{"compound": "In-Ga-Zn oxide (amorphous, 2:2:1 metal atomic ratio)", "system": "11 O atoms (those within 4 Å of the defect) at interstitial H (charge -1; as H on metal; nearest metals Ga at 1.6 Å, In at 2.5 Å, Zn at 3.3 Å, Zn at 3.3 Å and In at 3.3 Å)", "method": "r2SCAN meta-GGA", "remark": "not checked against measurements; a learned potential made the glass; usually not the lowest form at this charge; without the cell's charged background, about 0.2 eV higher per unit of positive charge", "mean initial-state O 1s binding-energy shift (relative to the same atoms without the defect) [eV]": -0.10}
{"compound": "the reaction CH2C(O)O* → CHC(O)O* + H* on Ru(10-11)", "method": "harmonic transition-state theory on RPBE//rev-vdW-DF2", "log10 of the forward rate constant in s⁻¹ (200 °C)": 9.0, "log10 of the forward rate constant in s⁻¹ (300 °C)": 9.9, "log10 of the forward rate constant in s⁻¹ (400 °C)": 10.5, "log10 of the backward rate constant in s⁻¹ (300 °C, per site at unit coverages)": 7.6}
{"compound": "SiH2F* → SiHF* + H* on the Si-terminated NbSi2(10-12) surface", "method": "harmonic transition-state theory on rev-vdW-DF2", "remark": "this method missed its lab check on barriers; further bonds break past the saddle", "log10 of the forward rate constant in s⁻¹ (200 °C)": 12.7, "log10 of the forward rate constant in s⁻¹ (300 °C)": 12.7, "log10 of the forward rate constant in s⁻¹ (400 °C)": 12.8}
{"compound": "low-density amorphous structure of InGaZnO4 at 4.75 grams per cubic centimetre", "system": "O atom (bonded to 1 Ga and 3 Zn at 1.91 to 2.12 Å), defect-free, melt-quenched sample 1", "method": "r2SCAN meta-GGA", "remark": "such values missed their lab check; a learned potential made the glass", "quadrupole coupling C_Q of ¹⁷O [MHz]": -2.38, "field-gradient asymmetry η": 0.82}
{"compound": "gas-phase dissociative ionization e⁻ + ZnF(acac) → ZnF⁺ + acac + 2 e⁻", "system": "acac: acetylacetonato", "method": "B2GP-PLYP-D3(BJ)//ωB97X-D3(BJ)", "remark": "not checked against measurements", "thermochemical threshold energy at 0 K [eV]": 13.62}
{"compound": "the reaction PH* → H* + P* on Si-terminated Mo3Si(110)", "method": "RPBE//rev-vdW-DF2", "remark": "not checked against measurements", "reaction energy (each species adsorbed separately) [eV]": -0.01}
{"compound": "amorphous oxide of In and Ga in the atomic ratio 1:2", "system": "Ga atom (bonded to 5 O at 1.89 to 1.99 Å), defect-free, melt-quenched sample 2", "method": "r2SCAN meta-GGA", "remark": "such values missed their lab check; a learned potential made the glass", "quadrupole coupling C_Q of ⁷¹Ga [MHz]": -17.0, "field-gradient asymmetry η": 0.76}
{"compound": "the gas-phase dissociative ionization e⁻ + GeF2Br → GeF2⁺ + Br + 2 e⁻", "method": "ωB97M-V//ωB97X-D3(BJ)", "remark": "not checked against measurements", "thermochemical threshold energy at 0 K [eV]": 12.48}
{"compound": "amorphous oxide of Ga and Zn in the atomic ratio 1:5", "system": "O atom (neighbours Ga at 1.79 Å (which has 3 O), Zn at 1.93 Å (4 O), Zn at 2.04 Å (4 O); 2.87 Å from the defect) at an O vacancy (charge +1; the missing O was bonded to 1 Ga and 2 Zn; nearest metals Ga at 1.8 Å, Zn at 1.9 Å, Zn at 2.0 Å, Zn at 3.2 Å and Ga at 3.2 Å)", "method": "r2SCAN meta-GGA", "remark": "a learned potential made the glass; this form is never the stable one in HSE06", "net s spin on the atom (in its PAW sphere) [electrons]": 0.003, "net p spin on the atom (in its PAW sphere) [electrons]": 0.065}
{"compound": "reaction Ta(CH3)Br4* + H* → TaBr4* + CH4* on Al-terminated Al3Ta(110)", "method": "rev-vdW-DF2", "remark": "this method missed its lab check; a lower minimum lies just before the saddle", "activation barrier from the separately adsorbed reactants [eV]": 0.45}
{"compound": "In-Ga-Zn oxide (amorphous, 2:3:1 metal atomic ratio)", "system": "Ga atom (with a share of the trapped electrons; neighbours O at 1.89, 1.90 and 1.93 Å; nearest metal In at 2.60 Å; 2.55 Å from the defect) at interstitial H (charge -1; as a hydroxyl; nearest metals Ga at 2.5 Å, In at 2.5 Å, Ga at 2.6 Å, Ga at 3.0 Å and Ga at 3.0 Å)", "method": "LAK ΔSCF on r2SCAN geometries", "remark": "not checked against measurements; a learned potential made the glass; it may ionize in a larger cell; metals trap two of the electrons, and in HSE06 such forms are almost never as stable as charge +1; without the cell's charged background, about 0.2 eV higher per unit of positive charge", "core-level Ga 2p binding-energy shift (relative to its element's mean in the defect-free film) [eV]": -0.80}
{"compound": "Ti(OMe)4 adsorbed on a free monolayer of MoS2", "system": "coverage 0.72 per nm², intact", "method": "r2SCAN+rVV10", "shortest nonbonded distance from adsorbate Ti to surface S [Å]": 3.39, "largest change in Ti-O bond length on adsorption [Å]": 0.018}